{"compound": "[CH3][N]1[SiH]2[N]([CH3])[C]12[CH3] adsorbed on Ni(111)", "method": "rev-vdW-DF2", "remark": "some starts fell apart, so it may be short-lived", "C-C bond length within the adsorbate [Å]": 1.49}